First-principles data

Compound & Case & Method & Remark & Result \\
\hline
aqueous-phase Si–N bond cleavage by H2O in the silicon nitride model cluster Si(NH$_{2}$)$_{2}$(OH)-NHSiH$_{3}$ & with 1 more explicit water, in pure H2O, adduct-forming associative path & LC-ωPBE-D3(BJ)/SMD//B3LYP-D4 & this method missed its lab check & Gibbs free energy of the reactant complex relative to the separated reactants at 25 °C 13.4 kJ/mol; free energy of activation from the separated reactants to the first transition state at 25 °C (Si–O bond formation with 2 hydrogen transfers) 70.8 kJ/mol; ΔG of the first intermediate (adduct) vs. separated reactants at 25 °C -7.8 kJ/mol; Gibbs free energy of the second intermediate (adduct) relative to the separated reactants at 25 °C 42.9 kJ/mol; free energy of adduct intermediate IM3 with respect to the isolated reactants at 25 °C 32.8 kJ/mol; TS4 Gibbs energy ΔG referenced to the separate reactants at 25 °C (Si–N bond rupture) 36.2 kJ/mol \\
aqueous cleavage of the Si-O bond of SiF3-OAl(OH)3⁻ (a cluster model of a silicate of Al) by HF with H3O⁺ & extra explicit H2O: 3, etchant: 1 mol/L, preassociated, mechanism: associative & PBE0-D3(BJ)/SMD//B3LYP-D4 & this method missed its lab check; includes the metal's uptake of water; the metal may hold too few waters; forms with a further bridge, which can be much lower, were left out & Gibbs free energy of the reactant complex relative to the separated reactants at 25 °C -32.2 kJ/mol; relative Gibbs energy of TS1 (Si-F formation, 25 °C, separated reactants taken as zero) -11.1 kJ/mol; ΔG of the first intermediate (adduct) vs. separated reactants at 25 °C -35.2 kJ/mol; G(TS2) − G(separated reactants) for H transfer at 25 °C -27.0 kJ/mol; Gibbs free energy of the second intermediate (adduct) relative to the separated reactants at 25 °C -32.1 kJ/mol; free-energy change at 25 °C on going from the isolated reactants to the third transition state (formation of the Si-O bond) -6.9 kJ/mol \\
cleavage of the Ge-H bond in Ge(GeH$_{3}$)$_{3}$-H (Ge cluster model) by aqueous NH$_{2}$O⁻ & 3 additional explicit water molecules, 1 M etchant, direct pathway without adduct formation & ωB97M-V/SMD//B3LYP-D4 & this method missed its lab check & Gibbs free energy of the reactant complex relative to the separated reactants at 25 °C 23.6 kJ/mol; free energy change at 25 °C from the separate reactants to the transition state for Ge-O bond making, Ge-H bond breaking and H transfer 122.9 kJ/mol; G(product complex) − G(separated reactants) at 25 °C 34.0 kJ/mol \\
the aqueous oxidation of the Si-H bond of Si(OSiH3)2(SiH3)-H (a cluster model of silicon's native oxide) by H2O2 with F⁻ & 3 further explicit waters, etchant at 1 mol/L, its parts already together, multistep oxidation & r2SCAN-D4/SMD//B3LYP-D4 & this method missed its lab check & Gibbs free energy of the reactant complex relative to the separated reactants at 25 °C 32.1 kJ/mol; Gibbs free energy of the first transition state (Si-O bond formation and H transfer) relative to the separated reactants at 25 °C 44.2 kJ/mol; free energy ΔG of the reaction intermediate referenced to infinitely separated reactants (adduct, 25 °C) 37.7 kJ/mol; ΔG(25 °C) for separated reactants → TS2 (Si–H and O–O cleavage with H–O formation and H transfer) 40.7 kJ/mol; G(product complex) − G(separated reactants) at 25 °C -435.9 kJ/mol \\
Si-O bond of Si(OH)$_{3}$-OB(OH)$_{2}$ (model cluster of borosilicate glass) cleaved in water by HF with added H$_{3}$PO$_{4}$ & extra explicit H2O: 3, etchant: 1 mol/L, preassociated, mechanism: associative & ωB97M-V/SMD//B3LYP-D4 & this method missed its lab check & Gibbs free energy of the reactant complex relative to the separated reactants at 25 °C 21.1 kJ/mol; free energy of activation from the separated reactants to the first transition state at 25 °C (Si–F bond formation with 2 hydrogen transfers) 63.9 kJ/mol; ΔG of the first intermediate (adduct) vs. separated reactants at 25 °C 18.7 kJ/mol; G(TS2) − G(separated reactants) for H transfer at 25 °C 32.4 kJ/mol; Gibbs free energy of the second intermediate (adduct) relative to the separated reactants at 25 °C 20.6 kJ/mol; free energy of adduct intermediate IM3 with respect to the isolated reactants at 25 °C 19.9 kJ/mol \\
wet-etch step in which HF in water breaks the Hf-O bond of the HfO$_{2}$ cluster model Hf(OH)$_{3}$-OHf(OH)$_{3}$ & 6 additional explicit water molecules, 1 M etchant, pathway in which the metal first binds the incoming group & ωB97M-V/SMD//B3LYP-D4 & this method missed its lab check; includes the metal's uptake of water; the metal may hold too few waters; forms with a further bridge, which can be much lower, were left out & Gibbs free energy of the reactant complex relative to the separated reactants at 25 °C -133.8 kJ/mol; relative Gibbs energy of TS1 (Hf-F formation, 25 °C, separated reactants taken as zero) -107.9 kJ/mol; G(intermediate) − G(separated reactants) at 25 °C (bond intact, new non-aqua ligand on the metal) -172.0 kJ/mol; Gibbs free energy of TS2 (Hf–O bond cleavage) relative to the separated reactants at 25 °C -119.0 kJ/mol; G(product complex) − G(separated reactants) at 25 °C -154.6 kJ/mol \\
breaking of Si-C in Si(OH)-CH$_{2}$ at a Si$_{4}$(CH$_{2}$)$_{6}$ cage corner, with H on all other corners, by OH⁻ in water, as a cluster model of SiC & explicit solvation by 3 further H2O, 1 mol dm⁻³ etchant, by an associative mechanism & ωB97M-V/SMD//B3LYP-D4 & this method missed its lab check & Gibbs free energy of the reactant complex relative to the separated reactants at 25 °C 1.6 kJ/mol; relative Gibbs energy of TS1 (Si-O formation, 25 °C, separated reactants taken as zero) 88.7 kJ/mol; free energy ΔG of the reaction intermediate referenced to infinitely separated reactants (adduct, 25 °C) 79.8 kJ/mol; free energy of the second transition state (Si–C bond breaking and hydrogen transfer) relative to the isolated reactants at 25 °C 125.5 kJ/mol; G(product complex) − G(separated reactants) at 25 °C -70.4 kJ/mol \\
Si-O bond breaking by F⁻(aq) in SiO$_{2}$ modeled as a Si(OSiH$_{3}$)F$_{2}$-OSiH$_{3}$ cluster & +1 explicit H2O, [etchant] = 1 M, associative route & ωB97M-V/C-PCM//B3LYP-D4 & this method missed its lab check; with so few waters the separated reactants lie too high, so the etchant seems too reactive & Gibbs free energy of the reactant complex relative to the separated reactants at 25 °C 19.2 kJ/mol; relative Gibbs energy of TS1 (Si-F formation, 25 °C, separated reactants taken as zero) 35.6 kJ/mol; ΔG of the first intermediate (adduct) vs. separated reactants at 25 °C -49.8 kJ/mol; Gibbs free energy of the second intermediate (adduct) relative to the separated reactants at 25 °C -22.2 kJ/mol; ΔG(isolated reactants → TS3) at 25 °C with Si-O bond breaking and H transfer in TS3 32.8 kJ/mol; G(product complex) − G(separated reactants) at 25 °C -43.6 kJ/mol \\
the aqueous cleavage of the Si-C bond of Si(OH)F2-CH3 (a cluster model of a low-k organosilicate) by NH2O⁻ & 3 further explicit waters, etchant at 1 mol/L, associative path & LC-ωPBE-D3(BJ)/SMD//B3LYP-D4 & this method missed its lab check & Gibbs free energy of the reactant complex relative to the separated reactants at 25 °C -23.4 kJ/mol; Gibbs energy of the first transition state relative to the separated reactants (2 Si-O bonds form and H transfer, 25 °C) 74.8 kJ/mol; free energy ΔG of the reaction intermediate referenced to infinitely separated reactants (adduct, 25 °C) 24.5 kJ/mol; free energy of the second transition state (Si–C bond breaking and hydrogen transfer) relative to the isolated reactants at 25 °C 90.7 kJ/mol; G(product complex) − G(separated reactants) at 25 °C -120.8 kJ/mol \\
oxidation of the Si–Ge bond in SiH(OH)$_{2}$-GeH$_{3}$ (a cluster model of SiGe) by aqueous H$_{2}$O$_{2}$ in the presence of HCl & 3 additional explicit water molecules, 1 M preassociated etchant, stepwise oxidation & PBE0-D3(BJ)/SMD//B3LYP-D4 & this method missed its lab check & Gibbs free energy of the reactant complex relative to the separated reactants at 25 °C 13.1 kJ/mol; Gibbs free energy of the first transition state (Si-O bond formation and H transfer) relative to the separated reactants at 25 °C 48.2 kJ/mol; ΔG of the first intermediate (adduct) vs. separated reactants at 25 °C 49.3 kJ/mol; G(TS2) − G(separated reactants) for H transfer at 25 °C 49.8 kJ/mol; Gibbs free energy of the second intermediate (adduct) relative to the separated reactants at 25 °C 49.0 kJ/mol; relative free energy of the third TS with respect to the separated reactants, Ge-O forms, Si-Ge breaks, O-O breaks and H transfers, 25 °C 71.7 kJ/mol \\
OH⁻-mediated Si–O bond scission in the SiO$_{2}$ model cluster Si(OSiH$_{3}$)F$_{2}$-OSiH$_{3}$ in water & no explicit water beyond the model, etchant concentration 1 mol·L⁻¹, associative mechanism & LC-ωPBE-D3(BJ)/SMD//B3LYP-D4 & this method missed its lab check; with so few waters the separated reactants lie too high, so the etchant seems too reactive & Gibbs free energy of the reactant complex relative to the separated reactants at 25 °C 21.2 kJ/mol; relative Gibbs energy of TS1 (Si-O formation, 25 °C, separated reactants taken as zero) 44.2 kJ/mol; free energy ΔG of the reaction intermediate referenced to infinitely separated reactants (adduct, 25 °C) -106.7 kJ/mol; ΔG‡ of the second TS (Si–O scission with H transfer, 25 °C) measured from the separated reactants -30.8 kJ/mol; G(product complex) − G(separated reactants) at 25 °C -70.9 kJ/mol \\
Si(OH)$_{3}$–OSi(OH)$_{2}$F + H2O (aqueous Si–O cleavage, SiO$_{2}$ cluster model) & extra explicit H2O: 3, medium: pure water, mechanism: associative & ωB97M-V/C-PCM//B3LYP-D4 & this method missed its lab check & Gibbs free energy of the reactant complex relative to the separated reactants at 25 °C -1.4 kJ/mol; relative Gibbs energy of TS1 (Si-O formation, 25 °C, separated reactants taken as zero) 50.4 kJ/mol; ΔG of the first intermediate (adduct) vs. separated reactants at 25 °C 51.1 kJ/mol; Gibbs free energy of the second intermediate (adduct) relative to the separated reactants at 25 °C 85.4 kJ/mol; G(product complex) − G(separated reactants) at 25 °C 16.6 kJ/mol \\
the aqueous oxidation of the Si-Ge bond of SiH(OH)2-GeH3 (a cluster model of SiGe) by H2O2 with NH3 & 3 further explicit waters, etchant at 1 mol/L, its parts already together, multistep oxidation & ωB97M-V/C-PCM//B3LYP-D4 & this method missed its lab check & Gibbs free energy of the reactant complex relative to the separated reactants at 25 °C 24.1 kJ/mol; Gibbs free energy of the first transition state (Si-O bond formation and H transfer) relative to the separated reactants at 25 °C 41.7 kJ/mol; free energy ΔG of the reaction intermediate referenced to infinitely separated reactants (adduct, 25 °C) 32.7 kJ/mol; TS2 Gibbs energy relative to the reactant asymptote, Ge-O forming, Si-Ge breaking, O-O breaking, 2 H transfers, 25 °C 51.5 kJ/mol; G(product complex) − G(separated reactants) at 25 °C -437.3 kJ/mol \\
H$_{2}$O$_{2}$-mediated cleavage of the Si-N bond of the silicon nitride cluster model SiF$_{3}$-N(SiH$_{3}$)$_{2}$ in water, the O-O bond of H$_{2}$O$_{2}$ staying intact & explicit solvation by 3 further H2O, 1 mol dm⁻³ etchant, by an associative mechanism & ωB97M-V/C-PCM//B3LYP-D4 & this method missed its lab check & Gibbs free energy of the reactant complex relative to the separated reactants at 25 °C 31.3 kJ/mol; relative Gibbs energy of TS1 (Si-O formation, 25 °C, separated reactants taken as zero) 48.1 kJ/mol; ΔG of the first intermediate (adduct) vs. separated reactants at 25 °C 26.0 kJ/mol; G(TS2) − G(separated reactants) for H transfer at 25 °C 68.0 kJ/mol; Gibbs free energy of the second intermediate (adduct) relative to the separated reactants at 25 °C 30.4 kJ/mol; free energy of the third activated complex (H transfer) relative to the sum of the individual reactant free energies at 25 °C 50.0 kJ/mol \\
the aqueous cleavage of the Hf-N bond of Hf(OH)3-NH2 (a cluster model of the oxidised surface of a nitride of Hf) by HF2⁻ & 3 further explicit waters, etchant at 1 mol/L, a path on which the metal first binds the new group & r2SCAN-D4/SMD//B3LYP-D4 & this method missed its lab check; includes the metal's uptake of water; the metal may hold too few waters & Gibbs free energy of the reactant complex relative to the separated reactants at 25 °C -116.4 kJ/mol; relative Gibbs energy of TS1 (Hf-F formation, 25 °C, separated reactants taken as zero) -84.9 kJ/mol; ΔG of the first intermediate (bond unbroken, new non-aqua ligand on the metal) vs. separated reactants at 25 °C -152.6 kJ/mol; Gibbs energy of the Hf–F bond-forming transition state (TS2) at 25 °C measured from the reactants at infinite separation -124.2 kJ/mol; Gibbs energy of the 2nd intermediate with respect to the infinitely separated reactants at 25 °C (bond retained, new group other than water coordinated to the metal) -181.9 kJ/mol; Gibbs energy ΔG of the Hf–N bond-breaking transition state TS3 at 25 °C referenced to infinitely separated reactants -132.7 kJ/mol \\
GeH$_{2}$(SiH$_{3}$)-SiH$_{3}$ + H$_{2}$O$_{2}$ reaction in water (Ge–Si bond oxidation, cluster model of SiGe) & reactants plus 2 explicit H2O, etchant conc. 1 M, multistep oxidative route & ωB97M-V/C-PCM//B3LYP-D4 & this method missed its lab check & Gibbs free energy of the reactant complex relative to the separated reactants at 25 °C 34.8 kJ/mol; G(intermediate) − G(separated reactants) with the bond still intact at 25 °C 131.6 kJ/mol; Gibbs energy of the second transition state relative to the separated reactants (Ge-O forms, Ge-Si breaks, O-O breaks and H transfer, 25 °C) 147.9 kJ/mol; G(product complex) − G(separated reactants) at 25 °C -392.6 kJ/mol \\